First-principles data

Within r2SCAN+rVV10, bis(1-dimethylamino-2-propoxo)nickel adsorbed on amorphous SiO2 surface with an OH density of 4.1 nm⁻² (1.45 nm² cell) (remark: not checked against measurements; one patch of a glass that a learned potential made; the slab has a lower form) is found to have a molecular adsorption energy (negative if bound) of -1.97 eV.

MoCl5 adsorbed on a full inhibitor layer of butanethiol (bound by BuSH → C4H9S* + ½ H2; 5.0 per nm²), less one molecule per cell, on (110)-oriented Mo with a (2×1) superstructure of O in threefold hollows (one O per two surface Mo atoms) (1.82 nm² cell) was studied in transition-state theory on rev-vdW-DF2//r2SCAN+rVV10 (remark: not checked against measurements; each molecule is taken to wait as the bound ion; the adsorbed precursor is ionized, so this holds only at about one per cell; the reference layer relaxed to a lower form; with estimated vibrations), where its Arrhenius activation energy of molecular desorption (400 °C) equals 1.17 eV, its log10 of the rate constant of molecular desorption in s⁻¹ (250 °C) equals 5.6, its log10 of the rate constant of molecular desorption in s⁻¹ (400 °C) equals 8.1 and its log10 of the rate constant of molecular desorption in s⁻¹ (550 °C) equals 9.7.

The reaction [C4H10N]* + Mo(CO)6 → [C4H10N]Mo(CO)5* + CO at a full inhibitor layer of butylamine (bound by BuNH2 → C4H10N* + ½ H2; 5.6 per nm²), less one molecule per cell, on bare TiN(100) (1.78 nm² cell, gas at 10 Pa) was studied in transition-state theory on r2SCAN+rVV10 (remark: not checked against measurements; from a constrained structure, not a true saddle; with estimated vibrations), where its log10 of the net rate per site in s⁻¹, ignoring competing reactions (150 °C) equals -17.0, its log10 of the net rate per site in s⁻¹, ignoring competing reactions (250 °C) equals -14.1 and its log10 of the net rate per site in s⁻¹, ignoring competing reactions (350 °C) equals -12.1.

Within rev-vdW-DF2//r2SCAN+rVV10, the reaction GaCl3 → GaCl2* + Cl* at a full inhibitor layer of aniline (bound by aniline + OH* → C6H6N* + H2O; 4.2 per nm²), less one molecule per cell, on amorphous HfO2 surface with an OH density of 6.7 nm⁻² (1.19 nm² cell) (remark: not checked against measurements; in the adsorbed product the ligand only bridges to the surface; one patch of a glass that a learned potential made) is found to have a reaction energy (from the separated reactants to the adsorbed products) of -0.53 eV.

Within transition-state theory on rev-vdW-DF2//r2SCAN+rVV10, the reaction Y(MeCp)3 → C18H20Y* + H* (by C-H scission; Y(MeCp)3 = tris(methylcyclopentadienyl)yttrium) at a full inhibitor layer of aniline (bound by aniline → C6H6N* + ½ H2; 2.7 per nm²) on bare W(110) surface (1.48 nm² cell, gas at 10 Pa) (remark: not checked against measurements; the inhibitors move aside, over an unknown barrier; with estimated vibrations) is found to have a Arrhenius activation energy of the reaction from the adsorbed state (250 °C) of 0.91 eV, a log10 of the rate constant of the reaction from the adsorbed state in s⁻¹ (250 °C) of 2.6, a log10 of the reverse rate constant in s⁻¹ (250 °C) of 7.5 and a log10 of the reaction probability per collision (250 °C) of -8.1.

The reaction MoO2Cl2 → MoO2Cl* + Cl* at a full inhibitor layer of aniline (bound by aniline → C6H6N* + ½ H2; 3.7 per nm²), less one molecule per cell, on bare Cu(110) surface (1.08 nm² cell, gas at 10 Pa) was studied in transition-state theory on rev-vdW-DF2//r2SCAN+rVV10 (remark: not checked against measurements; an upper limit; with estimated vibrations), where its log10 of the reaction probability per collision (400 °C) equals -0.7.

Within transition-state theory on optB88-vdW//r2SCAN+rVV10, tricarbonyl(trimethylenemethane)ruthenium adsorbed on a full inhibitor layer of 1-hexene (bound by BuCHCH2 → C6H11* + ½ H2; 4.4 per nm²), less one molecule per cell, on bare Ru(0001) (1.57 nm² cell) (remark: not checked against measurements; it binds more strongly between the inhibitors; rates may be too high at low temperature; with estimated vibrations) is found to have a Arrhenius activation energy of molecular desorption (250 °C) of 1.01 eV, a log10 of the rate constant of molecular desorption in s⁻¹ (150 °C) of 5.5, a log10 of the rate constant of molecular desorption in s⁻¹ (250 °C) of 7.9 and a log10 of the rate constant of molecular desorption in s⁻¹ (350 °C) of 9.4.

Bis(ethylbenzene)molybdenum adsorbed on amorphous Si3N4 with 4.3 F and 4.3 NH per nm² (1.16 nm² cell) was studied in transition-state theory on HSE06-D3(BJ)//r2SCAN+rVV10 (remark: not checked against measurements; a structure isn't fully relaxed; crowded by its periodic images; one patch of a glass that a learned potential made; the slab has a lower form), where its Arrhenius activation energy of molecular desorption (250 °C) equals 0.99 eV, its log10 of the rate constant of molecular desorption in s⁻¹ (150 °C) equals 6.0, its log10 of the rate constant of molecular desorption in s⁻¹ (250 °C) equals 8.3, its log10 of the rate constant of molecular desorption in s⁻¹ (350 °C) equals 9.8 and its log10 of the rate constant of molecular desorption in s⁻¹ (450 °C) equals 10.9.